DFT results

* ZrGe₂SiO₈ in No. 6: GGA-PBE electron effective mass 0.47 mₑ
* KSbO3 in R-3: GGA-PBEsol electron effective mass 0.44 mₑ
* In₂ScGaZn₂O₈ in No. 6: LDA electron effective mass 0.24 mₑ
* WMoS₂Se₂ in No. 6, 2D form, 1 layer: r2SCAN+D3(BJ) electron effective mass 0.40 mₑ
* YAlO₃ (yttrium orthoaluminate) in No. 156: RPBE electron effective mass 0.40 mₑ
* CaPbS2 in R-3m: GGA-PBEsol electron effective mass 0.26 mₑ
* ScGaO₃ in No. 155: GGA-PBE electron effective mass 0.45 mₑ
* rhombohedral tungsten disulphide, 2D form, 2 layers: LDA electron effective mass 0.62 mₑ
* Sc₂AlInSi₄O₁₄ in No. 5: GGA-PBEsol electron effective mass 0.69 mₑ
* BaPbHfZrO₆ in No. 47: r2SCAN+rVV10 (remark: doubtful) electron effective mass 0.65 mₑ
* Al₄AsSb₃ in No. 8: LDA electron effective mass 0.11 mₑ
* Pb₄Hf₃ZrS₁₂ in No. 6: LDA electron effective mass 0.67 mₑ
* PbZnO₂ in No. 99, 2D form, 1 layer: GGA-PBE electron effective mass 0.44 mₑ
* VSn₃O₈ in No. 71: GGA-PBE (remark: doubtful) electron effective mass 2.95 mₑ
* Ga₂InAlO₆ in No. 8: GGA-PBE electron effective mass 0.23 mₑ
* GaAlSbP in Cm: GGA-PBEsol electron effective mass 0.10 mₑ